Simulation summary

bare Ru(0001), reaction Et2S → C2H5S* + C2H5* (Et2S = diethyl sulfide), 1.01 nm² cell by r2SCAN+rVV10 → q_Bader of the reacting Ru atom at the transition state 0.09 e, q_Bader of the reacting S atom at the transition state -0.25 e, q_Bader of the reacting C atom at the transition state -0.16 e